Simulation summary

Compound & Space group & Case & Theory & Remark & Result \\
\hline
Ia-3 phase of In$_2$O$_3$ with tellurium incorporated at 3.12% of its indium sites (9.5×10²⁰ dopants per cm³) & - & periodically repeated neutral dopants, site with 6 O neighbors and point symmetry 3, r2SCAN lattice constants of the pristine host, no SOC & DFT-r2SCAN & not checked against measurements; another form is close in energy, and other methods may prefer it & E$_F$ relative to the CB edge (undoped host, rigid bands, equal number of added electrons) 1.207 eV; g(E$_F$) of the undoped host in the rigid-band model at equal electron concentration 1.6e+21 per eV per cm³ \\
amorphous SiO2 with 4.1 F per nm² & - & etch step (*O)SiF3 + Cl(g) → *O• + SiClF3(g) (Cl• breaking the last Si-O back bond, from the Si side; once the site has reacted with 2 HF), at a site where one Si atom starts bonded to F at 1.56, F at 1.57, F at 1.57, O at 1.60 Å, 1.45 nm² cell & HSE06-D3(BJ)//r2SCAN+rVV10 & not checked against measurements; one patch of a glass that a learned potential made; one site of one small amorphous model; the surface is metastable, as it has a lower form; without the halogen atom's spin-orbit coupling & E$_{ads}$ before reaction (negative = bound) -0.19 eV; reaction energy at infinite separation of both reactants and products 1.53 eV; energy of the adsorbed product state with respect to the separated reactants 1.00 eV \\
Ir(C2H4)2Cp adsorbed on Ir(211) precovered with 7.7 CO per nm² & - & lateral cell area: 1.82 nm² & r2SCAN+rVV10//rev-vdW-DF2 & the same calculation in rev-vdW-DF2 missed its lab check on clean surfaces & formation energy (against Ir(C2H4)2Cp(g)) -2.34 eV \\
bixbyite indium oxide & Ia-3 & gallium-nitrogen pair (Ga$_\text{In}$–N$_\text{O}$), charge +3, C1 symmetry, local vibrational mode: the only one, mainly a stretch of O-N & PBEsol at r2SCAN's lattice & its lab check passed, but had no case like this & vibrational frequency in the harmonic approximation 1412 cm⁻¹ \\